Simulation summary

crystal & space group & case & method & remark & result \\
\hline
diffusion of the O vacancy along the (110) twin boundary in monoclinic ZrO2 & - & charge +2 & HSE & not checked against measurements; no finite-size charge correction; the two grains differ in potential & migration barrier (along [001]) 0.80 eV; migration barrier (in the plane, perpendicular to [001]) 0.93 eV; migration barrier in the easiest direction minus the bulk's 0.05 eV \\
gaseous Si(O)H2 & - & name: dihydridooxosilicon & binary-encounter-Bethe (BEB) theory on Hartree-Fock orbitals with an ωB97M-V threshold & not checked against measurements & electron energy at the peak of the ionization cross section 76 eV \\
gallium(III) arsenide & F-43m & Si_As at the As core of the 90° Shockley partial dislocation, Burgers vector 1/6⟨112⟩, line along ⟨110⟩, glide plane (111), core structure: glide set, with the double-period reconstruction, one defect per 16.0 Å of line & r²SCAN & this method missed its lab check in Si; includes the potential of a charged line, which depends on the cell & binding energy to the dislocation (positive if they attract, charge -1) 0.89 eV \\
clean TiN (100) facet & - & reaction [C2H5S]* + Ru(tmm)(CO)3 → [C2H5S]Ru(tmm)(CO)2* + CO (Ru(tmm)(CO)3 = tricarbonyl(trimethylenemethane)ruthenium) at a full inhibitor layer of ethanethiol (bound by EtSH → C2H5S* + ½ H2; 5.0 per nm²), less one molecule per cell,, cell footprint 1.78 nm², gas pressure set to 10 Pa & transition-state theory on rev-vdW-DF2//r²SCAN+rVV10 & not checked against measurements; an unconfirmed saddle; the separated products may be too high; with estimated vibrations & log10 of the net rate per site in s⁻¹, ignoring competing reactions (150 °C) -11.2; log10 of the net rate per site in s⁻¹, ignoring competing reactions (250 °C) -9.5; log10 of the net rate per site in s⁻¹, ignoring competing reactions (350 °C) -8.3 \\
gas-phase reaction RhCl3 → RhCl2 + Cl & - & - & a collision-limit estimate on ωB97M(2)//PBE0-D3(BJ) with Lindemann falloff & not checked against measurements; a ground state's spin is unsure; the products need a change of spin & log10 of an upper bound on the rate constant in s⁻¹ (300 °C, in 100 Pa of N2) -6.8 \\
Ge(110):H (1 H per top Ge) & - & etch step (*Ge)(*GeH)2GeH + HF(g) + HF(g) → (*Ge)(*GeH)2GeF + HF(g) + H2(g) (HF replacing H, with a second HF as the proton's relay), lateral cell size: 1.36 nm² & HSE06-D3(BJ)//r²SCAN+rVV10 with a CCSD(T) cluster correction & r2SCAN+rVV10 missed its lab check on barriers & activation barrier (from the adsorbed state) 1.77 eV; transition-state energy (relative to the separated reactants) 1.39 eV; reverse barrier (from the adsorbed products) 2.06 eV \\
amorphous Si$_3$N$_4$ with surface densities of 4.3 NH$_2$ and 4.3 NH per nm² & - & reaction N-H* + Ru(EtCp)2 → N-Ru(EtCp)* + EtCpH (Ru(EtCp)2 = bis(ethylcyclopentadienyl)ruthenium) at a full inhibitor layer of methanesulfonic acid (bound by MeSO3H + NH2* → CH3SO3* + NH3; 3.4 per nm²), cell footprint 1.16 nm², gas pressure set to 10 Pa & transition-state theory on optB88-vdW//r²SCAN+rVV10 & not checked against measurements; a higher saddle may lie on the way; its edge-sharing tetrahedra may be unusually reactive; one patch of a glass that a learned potential made; the slab has a lower form; with estimated vibrations & Arrhenius activation energy of the reaction from the adsorbed state (250 °C) 4.22 eV; log10 of the rate constant of the reaction from the adsorbed state in s⁻¹ (250 °C) -27.8; log10 of the reverse rate constant in s⁻¹ (250 °C) 5.2; log10 of the reaction probability per collision (250 °C) -37.6 \\
Mo(H$_2$O)(NH) on Mo/N-terminated β-Mo$_2$N(001) & - & - & optB88-vdW//rev-vdW-DF2 & the same calculation in rev-vdW-DF2 missed its lab check & formation energy (against Mo(s), NH3(g), H2O(g) and H2(g)) -0.16 eV \\
trigonal tellurium & P3$_1$21 & interstitial Ti ($\mathrm{Ti_{i}}$) & r²SCAN+rVV10 with HSE06 band edges & an unsure finite-size correction; a lower state may be missing; a charge may not be stable; this method missed its lab check on levels & zero phonon line (electron capture at charge +2) 0.33 eV; relaxation energy (electron capture at charge +2) 0.06 eV; emission width at 300 K (electron capture at charge +2) 0.13 eV \\
gaseous ReBr4 & - & - & ωB97M(2)//PBE0-D3(BJ) & a ground state's spin is unsure & energy of the doublet relative to the quartet 9.4 kJ/mol \\
bare wurtzite ZnO(10-10) surface & - & Cl atom (bonded to 2 Zn of the surface) of the adsorbed product of the step MoO2Cl* → MoO2* + Cl* (earlier: MoO2Cl2 dissociates at its bond to Cl), adsorbed at an areal density of 0.75/nm² & r²SCAN ΔSCF on r²SCAN+rVV10 geometries & its lab check passed, but had no case like this; the product may have lower forms & core-level Cl 2p3/2 binding energy (from the vacuum level of the adsorbate-free surface, calibrated to one measured line) 203.70 eV \\
bare W(110) surface & - & O atom (bonded to C, and to 2 W of the surface; one of 2 alike) of intact adsorbed tricarbonyl(2,3-dimethylbutadiene)ruthenium, adsorbed at an areal density of 0.88/nm² & r²SCAN ΔSCF on r²SCAN+rVV10 geometries & its lab check passed, but had no case like this; at best metastable, as a reacted form is lower & core-level O 1s binding energy (from the Fermi level, calibrated to one measured line) 531.38 eV \\
rearranged F-bearing amorphous HfO$_2$ surface in which 2.5 O atoms per nm² have each been replaced by 2 F & - & in-plane supercell area: 1.20 nm2 & r²SCAN+rVV10 & a rebuilt layer, which a real surface needn't reach; one patch of a glass that a learned potential made; the slab may be too thin & mean Bader charge (added F bonded to 2 Hf) -0.77 e; mean F-Hf bond length (added F bonded to 2 Hf) 2.131 Å \\
Si–N bond-breaking reaction between HF$_2$⁻ and a cluster mimicking silicon nitride (Si(NH$_2$)$_3$-NHSiH$_3$) under aqueous conditions & - & associative attack at 1 molar etchant, with 3 more water molecules included explicitly & r²SCAN-D4/SMD//B3LYP-D4 & this method missed its lab check; the change with temperature is unreliable; probably overstates the barrier, as another protonated group would leave first; ωB97M-V's Si-N barriers are far below those from measured etch rates & log10 of the Eyring rate per bond in s⁻¹ (80 °C, 1 mol/L of etchant) 4.3 \\
AlMe2Cl adsorbed on bare α-Al2O3(0001) & - & not dissociated, surface concentration 0.73E14 cm-2 & r²SCAN+rVV10 & - & shortest bond from adsorbate Cl to surface Al 2.26 Å; shortest bond from adsorbate C to surface Al 2.11 Å; shortest bond from adsorbate Al to surface O 1.86 Å; largest change in Al-Cl bond length on adsorption 0.349 Å; largest change in Al-C bond length on adsorption 0.282 Å; largest change in C-H bond length on adsorption 0.023 Å \\
gas-phase reaction SeMe(OtBu) → SeMe + OtBu & - & - & CCSD(T)//PBE0-D3(BJ) & not checked against measurements & bond dissociation enthalpy at 298 K 231.1 kJ/mol \\
Al3Zr & I4/mmm & off-center C on Al's site, the 4e Al site, D023 structure & RPBE + defect scattering theory & not checked against measurements & residual resistivity in the dilute limit (averaged over directions) 20.3 μΩ cm per at.% \\
perovskite BaTiO3 & - & (111) film at +2% biaxial strain, space group Cm & DD-PBE0 on r²SCAN+rVV10 geometries & not checked against measurements & theoretical band gap 4.15 eV \\
bare Mo(110) & - & reaction MoO2Cl2 → MoOCl2* + O* at a full inhibitor layer of methanesulfonic acid (bound by MeSO3H → CH3SO3* + ½ H2; 5.9 per nm²), 1.54 nm² cell & optB88-vdW//r²SCAN+rVV10 & not checked against measurements; an inhibitor lifts off the surface, over an unknown barrier; includes a rearrangement of the surface; the inhibitors move aside, over an unknown barrier; the top may be a constrained point on the way into the layer & transition-state energy (relative to the separated reactants) 0.48 eV; shift of the transition-state energy by the inhibitor (inhibited less uninhibited surface, each at its best site) 5.11 eV \\
clean copper (111) surface & - & ordered monolayer of the phosphonic acid C4H11O3P (R-PO(OH)2 → RPO3* + H2, R = butyl), 5.21 molecules per square nanometre, with 2 in the computational cell & r²SCAN+rVV10 on rev-vdW-DF2 geometries & this kind of calculation missed its lab check; such changes were mostly too negative; includes a rearrangement of the surface; without spin, though the layer may be magnetic & change in work function on coating -0.53 eV \\
gaseous (hexafluoroacetylacetonato)(vinyltrimethylsilane)copper (Cu(hfac)(vtms)) & - & O atom (bonded to C and Cu; one of 2 alike), free molecule & RPBE ΔSCF on r²SCAN+rVV10 geometries & its lab check passed, but lacked some of these elements & core-level O 1s binding energy (from the vacuum level, calibrated to one measured line) 537.94 eV; core-level O 1s binding-energy shift (relative to O bonded to 2 H in gaseous H2O) -1.96 eV \\
gas-phase electron-impact dissociative ionization e + SeO$_2$Cl → SeOCl⁺ + O + 2e & - & - & r²SCAN-D4//ωB97X-D3(BJ) & not checked against measurements & thermochemical threshold energy at 0 K 12.22 eV \\
amorphous In-Ga-Zn-O (In:Ga:Zn = 4:2:3) & - & O atom (bonded to 3 In and 1 Zn; 3.45 Å from the defect) at an O vacancy (charge +2; the missing O was bonded to 3 In and 1 Ga; nearest metals In at 2.0 Å, In at 2.4 Å, In at 2.7 Å, Ga at 2.9 Å and In at 3.2 Å) & r²SCAN & not checked against measurements; a learned potential made the glass; without the cell's charged background, about 0.2 eV higher per unit of positive charge; with the core hole its sign may differ & initial-state O 1s binding-energy shift (relative to its element's mean in the defect-free film) -0.25 eV; initial-state O 1s binding-energy shift (relative to the same atom without the defect) 0.08 eV \\
the gas-phase dissociative ionization e⁻ + HfOBr → HfBr⁺ + O + 2 e⁻ & - & - & ωB97M-V//ωB97X-D3(BJ) & not checked against measurements; spin-contaminated & thermochemical threshold energy at 0 K 14.29 eV \\
SiO$_2$/RhSi(010) interface with a thin melt-quenched SiO$_2$ layer on MnP-type RhSi & - & film areal density 38×10¹⁴ cm⁻², averaged over 2 structural models, A = 142 Å² & r²SCAN + Boltzmann transport & this method missed its lab check on pure metals; a learned potential made the layer & diffuseness 1 - p of electron scattering (share of drift momentum lost, 0 if specular) 0.929; added resistivity times thickness per surface of a thick film (averaged over current directions) 185.01 μΩ cm nm; added resistivity times thickness per surface of a thick film (current along [100]) 322.54 μΩ cm nm; added resistivity times thickness per surface of a thick film (current along [001]) 48.81 μΩ cm nm \\
the gas-phase dissociative ionization e⁻ + In(AsH3) → In + AsH3⁺ + 2 e⁻ & - & - & ωB97M-V//ωB97X-D3(BJ) & not checked against measurements & thermochemical threshold energy at 0 K 9.68 eV \\
elementary step *NH$_3$ + *I → *NH$_2$ + *HI on the Si-terminated RhSi(011) surface (MnP structure, b < a < c) & - & - & harmonic transition-state theory on RPBE//rev-vdW-DF2 & - & log10 of the forward rate constant in s⁻¹ (200 °C, per site at unit coverages) 2.6; log10 of the forward rate constant in s⁻¹ (300 °C, per site at unit coverages) 4.6; log10 of the forward rate constant in s⁻¹ (400 °C, per site at unit coverages) 6.0; log10 of the backward rate constant in s⁻¹ (300 °C, per site at unit coverages) 12.2 \\
wurtzite gallium(III) nitride & P6$_3$mc & H–Mn complex ($\mathrm{H_{i}}$–$\mathrm{Mn_{Ga}}$), charge state +1, Cs symmetry & r²SCAN & - & bond length H-N (at the defect) 1.017 Å; distance H···N (to the nearest acceptor that the defect's H faces) 2.545 Å; net spin moment 4 μB \\
the gas-phase dissociative ionization e⁻ + PdH2 → PdH⁺ + H + 2 e⁻ & - & - & B2GP-PLYP-D3(BJ)//ωB97X-D3(BJ) & not checked against measurements; a species has a lower, rearranged form & thermochemical threshold energy at 0 K 9.66 eV \\
amorphous In-Ga-Zn-O (In:Ga:Zn = 1:2:1) & - & O atom (bonded to 1 In, 1 Ga and 1 Zn; to 1 In, 1 Ga and 2 Zn without the defect; 3.92 Å from the defect) at an O vacancy holding two H (charge 0; as two H on metals; the missing O was bonded to 1 In, 2 Ga and 1 Zn; nearest metals Ga at 1.8 Å, Ga at 2.1 Å, In at 2.1 Å, Zn at 2.6 Å and Zn at 3.6 Å) & LAK on r²SCAN geometries & such values missed their lab check; a learned potential made the glass & quadrupole coupling C_Q of ¹⁷O -4.29 MHz \\
wurtzite Al$_{0.75}$Sc$_{0.25}$N alloyed with In at 4.17% of the cation sites & - & σ = 0, single SQS configuration, Al$_{34}$Sc$_{12}$In$_2$N$_{48}$ & GGA-PBEsol & the same calculation in r2SCAN+rVV10 missed its lab check & electromechanical coupling kt² 15.7 % \\
Sb_2O≡Ga• centre near the interface of Al$_2$O$_3$ on Ga-terminated GaSb(001) & - & 0.2 Å into the GaSb from interface 1, the upper cation-terminated (001) face of GaSb against Al2O3, total charge 0, reaction: Ga• + H2 → Ga-H + H & r²SCAN & one path at one site in one model; the released atom ends up bonded, not free; not checked against measurements & forward barrier 1.24 eV \\